We ran DFT-r2SCAN on a-Y2O3/a-SiO2 interface with a nearby oxygen vacancy (2-coordinated site (all Si) in a-SiO2, 5.6 Å away from interface 1, E_F at the top of the a-Y2O3 valence band, μ set by molecular O2) (remark: one site in one model; not checked against measurements) and found that its defect formation energy in charge state 0 is 5.28 eV.